Simulation summary

La3Bi2Te in P-3m1, (11-20) surface, 6.9 Å film / LDA / density of states within about 0.2 eV of the Fermi energy 0.592 states/eV per atom
MgCo4Ge6 in I-42m, #121, (001)-oriented surface, slab thickness = 12.9 Å / HISS / work function 5.18 eV